Calculated properties

Formula  Symmetry  Functional  Remark  Result
AsIn₃Te₄Zn  P1  PBEsol+D3(BJ)  -  volume 30.0 Å³/atom
AlTi₂  P-62m  r²SCAN  -  resistivity times mean free path, ρλ (along c) 19.44 10⁻¹⁶ Ω m²
MoRhRuSi  I4/mmm  r²SCAN+SOC  -  volume 13.4 Å³/atom
BaPd₂  P6/mmm  PET-OMat-S (machine-learned potential)  without LO-TO splitting  highest zone-center phonon 194 cm-1